When the reaction [C5H9O2]* + HfCp(NMe2)3 → NMe2* + [C5H9O2]Hf(C5H5)(NMe2)2 (HfCp(NMe2)3 = (cyclopentadienyl)tris(dimethylamido)hafnium) at a full inhibitor layer of pivalic acid (bound by tBuCOOH + OH* → C5H9O2* + H2O; 2.8 per nm²) on amorphous SiO2 with 4.1×10¹⁴ OH/cm² (1.45 nm² slab cell, gas phase at 10 Pa) is calculated with transition-state theory on ωB97M-V//r2SCAN+rVV10 (remark: not checked against measurements; a spectator ligand has slipped on or left its metal; one patch of a glass that a learned potential made; the slab has a lower form; with estimated vibrations), the log10 of the forward rate constant from the adsorbed state (s⁻¹) at 250 °C is -14.3. We ran transition-state theory on optB88-vdW//r2SCAN+rVV10 on the reaction Ru(tmm)(CO)3 → RuC7H6O3* (in which the surface's Si-N bond parts; Ru(tmm)(CO)3 = tricarbonyl(trimethylenemethane)ruthenium) on amorphous Si3N4 with 4.3 F and 4.3 NH per nm² (1.16 nm² cell, gas at 10 Pa) (remark: r2SCAN+rVV10 missed its lab check on sticking probabilities; its edge-sharing tetrahedra may be unusually reactive; one patch of a glass that a learned potential made; the slab has a lower form; with estimated vibrations) and found that its log10 of the forward rate constant from the adsorbed state (s⁻¹) at 250 °C is -6.6. We ran transition-state theory on ωB97M-V//r2SCAN+rVV10 on the reaction O-H* + HfCp2Me2 → O-Hf(C5H5)Me2* + CpH (HfCp2Me2 = bis(cyclopentadienyl)dimethylhafnium) at a full inhibitor layer of aniline (bound by aniline + OH* → C6H6N* + H2O; 4.2 per nm²), less one molecule per cell, on amorphous HfO2 with 6.7×10¹⁴ OH/cm² (1.19 nm² slab cell, gas phase at 10 Pa) (remark: not checked against measurements; a surface atom is drawn up, over an unknown barrier; an unconfirmed saddle; one patch of a glass that a learned potential made; with estimated vibrations) and found that its log10 of the forward rate constant from the adsorbed state (s⁻¹) at 250 °C is -16.7. When the reaction Mo(CO)6 → Mo(CO)5* + CO at a full inhibitor layer of HCOOH (bound by HCOOH + OH* → CHO2* + H2O; 4.5 per nm²) on amorphous Al2O3 with 7.2×10¹⁴ OH/cm² (1.11 nm² slab cell, gas phase at 10 Pa) is calculated with transition-state theory on optB88-vdW//r2SCAN+rVV10 (remark: not checked against measurements; from a constrained structure, not a true saddle; one patch of a glass that a learned potential made; the slab has a lower form; with estimated vibrations), the log10 of the forward rate constant from the adsorbed state (s⁻¹) at 250 °C is -10.9. We ran transition-state theory on optB88-vdW//r2SCAN+rVV10 on the reaction Ru(tmm)(CO)3 → C7H5O3Ru* + H* (by C-H scission; Ru(tmm)(CO)3 = tricarbonyl(trimethylenemethane)ruthenium) at a full inhibitor layer of hexanethiol (bound by HexSH → C6H13S* + ½ H2; 5.7 per nm²), less one molecule per cell, on bare Ru(0001) (1.57 nm² cell, gas at 10 Pa) (remark: not checked against measurements; with estimated vibrations) and found that its log10 of the forward rate constant from the adsorbed state (s⁻¹) at 250 °C is -2.0.